{"compound": "gallium zinc oxide (amorphous, 1 Ga per 1 Zn)", "system": "Zn atom (bonded to 4 O; 3.06 Å from the defect) at interstitial H (charge -1; as a hydroxyl; nearest metals Zn at 2.4 Å, Ga at 2.5 Å, Ga at 2.6 Å, Zn at 2.6 Å and Ga at 2.9 Å)", "method": "r2SCAN", "remark": "not checked against measurements; a learned potential made the glass; metals trap two of the electrons; without the cell's charged background, about 0.2 eV higher per unit of positive charge; with the core hole its sign may differ", "initial-state ΔBE(Zn 1s) vs. the Zn mean in the defect-free film [eV]": 0.01, "initial-state ΔBE(Zn 1s) vs. the same atom without the defect [eV]": -0.02}
{"compound": "single Bi adatom on the Pd(100) surface", "method": "r²SCAN+rVV10", "remark": "this method missed its lab check on barriers; the slab's magnetism may be an artefact", "lowest hopping diffusion barrier [eV]": 1.027, "E_a (exchange mechanism, adatom with surface atom) [eV]": 1.187}
{"compound": "reaction 1/2 [ScCl3]2(g) + 4 SiH3N(CH3)2(g) → ScSi(s) + 4 CH3NCH2(g) + 3 SiH3Cl(g) + 7/2 H2(g)", "method": "rev-vdW-DF2", "remark": "this method missed its lab check, putting depositions too far uphill", "electronic energy change of the reaction, ΔE [eV]": 7.06, "free energy of reaction, ΔG_r, at 200 °C and a partial pressure of 1 bar for each gas [eV]": 2.57, "free energy of reaction, ΔG_r, at 300 °C and a partial pressure of 1 bar for each gas [eV]": 1.80, "free energy of reaction, ΔG_r, at 400 °C and a partial pressure of 1 bar for each gas [eV]": 1.03}
{"compound": "ordered In₀.₂₅Al₀.₇₅As", "space_group": "P4̄3m", "system": "palladium in an interstitial position (Pdᵢ), ordered alloy", "method": "DD-RSH-CAM", "shortest Pd–Al separation, defect charge +1 [Å]": 2.55, "shortest Pd–As separation, defect charge 0 [Å]": 2.63}